DFT results

Ba6TeS5 [No. 12] (600 K) was studied in r2SCAN+rVV10, where its κ_L along a equals 1.6 W/m·K, its lattice thermal conductivity κ_l in the b direction equals 1.5 W/m·K and its lattice thermal conductivity κ_l in the c direction equals 1.7 W/m·K.

Hole transport in ordered GaAs0.875P0.125 [No. 216] was studied in HSE06 + spin-orbit coupling, where its maximum PF/τ at 300 K equals 8.5 ×10¹⁰ W/(m K² s), its maximum PF/τ at 600 K equals 31 ×10¹⁰ W/(m K² s) and its maximum PF/τ at 900 K equals 57 ×10¹⁰ W/(m K² s).

PbZrO3 [P21/c] (at 300 K) was studied in r²SCAN, where its κ_L along a equals 2.4 W/m·K, its lattice thermal conductivity κ_l in the b direction equals 3.2 W/m·K and its lattice thermal conductivity κ_l in the c direction equals 2.8 W/m·K. In the lab, PbZrO3 (Pbam) shows a thermal conductivity of 1.36 W/(m K) (ceramic, 345.2 K, 74.5% dense, measured in vacuum).

Within r²SCAN, KSmF4 [No. 62] (300 K) is found to have an intragrain lattice thermal conductivity along a for a grain size of 100 nm of 2.1 W/m·K, a lattice thermal conductivity along the b axis within a single 100 nm grain of 3.6 W/m·K and a κ_L ∥ c (within one 100 nm grain) of 1.2 W/m·K.